DFT results

Crystal & Symmetry & Case & Theory & Remark & Result \\
\hline
Al₃GaNPAs₂ & Cm, monoclinic & - & r2SCAN0 & - & volume 18.2 Å^3/atom \\
La3AuS6 & P-1 & - & HSE06 & - & enthalpy of formation -1.79 eV/atom \\
Mg₃Y₃CuZnAl & P6̄, hexagonal & neutral Al-on-Mg antisite defect (Al_Mg), 27-atom supercell, elemental reference states & MACE-MPA-0 (machine-learned potential) & doubtful: it relaxed to a cell whose proportions differ from the given one's by over 8% & defect formation energy -0.60 eV \\
NiAs-type scandium monotelluride & - & W replacing Sc (W_Sc), 1/24 substitution & PET-OMat-S (machine-learned potential) & - & substitutional energy 4.59 eV \\
SrGeN2 & P21/c & - & SCAN+rVV10 & - & theoretical direct band gap 3.150 eV \\
LaSc₂Zn & P4/mmm, tetragonal & neutral La-site vacancy (V_La), 32-atom supercell, elemental reference states & PBEsol & - & defect formation energy 1.86 eV \\
Mg₄Pd₃In & P4/mmm, tetragonal & neutral In-site vacancy (V_In), 32-atom supercell, elemental reference states & r2SCAN & doubtful & defect formation energy 0.53 eV \\
Pb₅SnSe₆ & Amm2, orthorhombic & - & HSE06 & - & theoretical band-gap energy 1.17 eV \\
TiSn₃S₆Se₂ & P3m1, trigonal & - & rVV10 & - & theoretical largest energy gap near the Fermi level 0.271 eV; theoretical energy of the lowest unoccupied state relative to the highest occupied state 0.271 eV \\
CaNb₂Ru₃ & P4/mmm, tetragonal & Mo replacing Nb (Mo_Nb), 1/8 substitution & r2SCAN & - & electronic density of states near the Fermi level (within about 0.4 eV) 0.787 states/eV per atom \\
ZnSiO3 & Ibam & Ni substituting for Si, 1 in 8 & PBEsol & - & cell parameter a 9.378 angstrom; unit cell dimension b 10.91 angstrom; lattice parameter c 5.512 angstrom; average nearest-neighbor distance at the 4-coordinate dopant site 1.790 angstrom; lattice volume change on a per-atom basis 0.645 % \\
Ba₂BiI & R3̄m, rhombohedral & - & WC & - & direction-averaged hole mass mh (harmonic mean) 0.458 mₑ \\
YTl₂InBr₆ & R3, rhombohedral & Pb replacing Tl (Pb_Tl) (site 2 of 2), 1/6 substitution & PBEsol & - & substitutional energy 1.61 eV \\
Hf₃ZrNb₂N₆ & P6̄m2, hexagonal & neutral N-site vacancy (V_N) (next to 3 Hf and 3 Nb), supercell of 48 atoms & r2SCAN & - & average nearest-neighbor outward relaxation at the defect site -0.002 angstrom; maximum displacement of a host atom from its unrelaxed position 0.069 angstrom \\
NbWB & Cmcm & (001) surface, 7.9 Å film & MGGAC & - & electronic density of states near the Fermi level (within about 0.2 eV) 0.555 states/eV per atom \\
Hf₂C & Fd3̄m, cubic & - & PBEsol & - & electronic density of states near the Fermi level (within about 0.4 eV) 0.386 states/eV per atom \\
In₄Al₃P₃As₄ & P1, triclinic & - & r2SCAN & - & cell parameter a 4.124 angstrom; unit cell dimension b 4.124 angstrom; lattice parameter c 23.75 angstrom \\
(112̄0)-oriented PtCuAl surface & P3̄m1, trigonal & 6.4 Å thick film & PBEsol & doubtful & electronic density of states near the Fermi level (within about 0.2 eV) 0.421 states/eV per atom \\
MgLa2Zn & P4/mmm & - & r2SCAN & - & volume 28.9 Å^3/atom \\
BaAuP & P6₃/mmc, hexagonal & Sn replacing P (Sn_P), 25% Sn substitution & WC & - & electronic density of states near the Fermi level (within about 0.4 eV) 0.273 states/eV per atom \\
(100)-oriented cadmium diarsenide surface & P2₁/c, monoclinic & 9.6 Å thick film & PBEsol & - & conduction band minimum below the vacuum level 3.72 eV \\
TiPtSi & Pnma & neutral Si-on-Pt antisite, 24-atom cell, from the pure elements & SevenNet-l3i5 (machine-learned potential) & - & defect formation energy 1.94 eV \\
Si2N2O & Cmc21 & Pd substituting for Si, 1 in 24 & DSH & doubtful & theoretical largest energy gap near the Fermi level 3.413 eV \\
LaNi9In2 & P4/mbm & (100) surface, 12.3 Å film & r2SCAN & - & specific surface energy 1.80 J m⁻² \\
FeMoO₄Cl & P4/nmm, tetragonal & sheet, 2L & rev-vdW-DF2 & not the ground state & magnetic moment per atom 0.71 Bohr magnetons per atom \\
(110)-oriented MgLa₂Al surface & P4/mmm, tetragonal & 5.3 Å thick film & PBEsol & - & electron work function 3.27 eV \\
Zr₄H₃F & I4̄2m, tetragonal & - & r2SCAN & - & electronic density of states near the Fermi level (within about 0.4 eV) 0.468 states/eV per atom \\
Ta₃WMo₂ & P4/mmm, tetragonal & - & SevenNet-0 (machine-learned potential) & - & incompressibility 239 GPa \\
Cs₂CuAuCl₆ & I4/mmm, tetragonal & - & PBEsol & - & volume 26.9 Å^3/atom \\
(100)-oriented Na₄LiI₅ surface & Immm, orthorhombic & 6.7 Å thick film & r2SCAN+D4 & - & theoretical direct band gap 3.709 eV \\
MnNi5 & Cmmm & (010) surface, 15.7 Å film & LDA & - & electronic density of states near the Fermi level (within about 0.2 eV) 1.545 states/eV per atom; spin polarisation near the Fermi level -4.74 %; largest single-site spin moment (m_max) 2.794 μB \\
(112̄0)-oriented lutetium scandate surface & P6₃/mmc, hexagonal & 3.5 Å thick film & PBEsol & - & conduction band minimum below the vacuum level 2.33 eV \\